Crystal; Space group; Case; Theory; Remark; Result
Hf4MnRh3; P4/mmm; Co substituting for Rh (next to 8 Hf and 6 Rh), 1 in 12; r2SCAN meta-GGA; doubtful; cell spin magnetic moment 1.386 μB
MnIr2Al4; -; (0001) film, about 13 Å thick (on the ordered crystal's own axes), with Sn for the outermost Al; DFT (PBEsol); -; computed band gap 0.00 eV
VZrB4; P6/mmm; -; DFT (PBEsol); -; electronic DOS in a window of about ±0.4 eV centered on the Fermi energy 0.332 states/eV per atom
ZnRuTi; I4mm; neutral Ru vacancy defect (Vac_Ru), 27 atoms/cell; ωB97X; -; "computed largest Eg near the Fermi energy 4.067 eV; computed ε(lowest unoccupied) − ε(highest occupied) 4.067 eV"
Sr6RhSb2; P-62m; (10-10) surface, 7.5 Å film; HSE06 hybrid DFT; -; electronic DOS in a window of about ±0.2 eV centered on the Fermi energy 0.505 states/eV per atom
Cd5MgS6; R3; Cu atom occupying a Cd lattice site (Cu_Cd) (site 3 of 3), 1/20 substitution; HISS; -; "computed ε(lowest unoccupied) − ε(highest occupied) 1.689 eV; cell spin magnetic moment 1 μB; highest spin moment of any atom 0.648 μB"
L12 InPt3; -; Cu atom occupying a Pt lattice site (Cu_Pt), 1/24 substitution; r2SCAN meta-GGA; -; "unit cell dimension a 4.008 angstrom; average distance from the dopant site to its 12 nearest neighbors 2.803 angstrom; relative change in volume per atom -0.489 %"
Ba3Mg2; P4/mmm; (101) surface, 8.4 Å film; DFT-LDA; -; work function 2.78 eV
NbTa2Se3; R32; -; r2SCAN meta-GGA; -; elastic-constant Debye temperature TD 349.9 K
Zn2MgS2Se; P3m1; neutral Mg vacancy defect (Vac_Mg) (next to 4 S), 48 atoms/cell; DD-r2SCANH; -; "computed largest Eg near the Fermi energy 2.666 eV; computed ε(lowest unoccupied) − ε(highest occupied) 0.445 eV; highest spin moment of any atom 0.304 μB"
RbSbO2; C2/c; -; r2SCAN+D3(BJ)-ATM; -; average volume per atom 20.5 Å³/atom
USiS; P4/nmm; -; HSE06 hybrid DFT; -; "electronic DOS in a window of about ±0.4 eV centered on the Fermi energy 0.287 states/eV per atom; spin polarisation in the vicinity of the Fermi level 25.68 %; highest spin moment of any atom 1.820 μB"
AgRbBr3; I4/m; neutral O interstitial (O_i), 30-atom host supercell, chemical potentials taken from the elemental phases; MACE-MPA-0 (machine-learned potential); -; defect formation enthalpy ΔHf 0.49 eV
GaZn2V; P4/mmm; -; BEEF-vdW; -; computed band gap 0.00 eV
Sn2Hg2Ag4SeS3Te4; Cm; -; DFT (PBEsol); -; "ρ 6.370 g/cm^3; mean nearest-neighbor separation 2.570 angstrom; unit cell dimension a 12.21 angstrom; cell length b 8.821 angstrom; unit cell dimension c 8.501 angstrom; cell angle beta (conventional cell) 90.01 degrees"
Ni6Cu5Al; Immm; -; EAM (force field); -; "Voigt–Reuss–Hill shear modulus 60.75 GPa; VRH Young's modulus 156.7 GPa; polycrystalline Poisson's ratio ν (Hill average) 0.290; polycrystalline longitudinal sound velocity 4.970 km s⁻¹; isotropic aggregate VS 2.703 km s⁻¹; elastic-constant Debye temperature TD 396.6 K"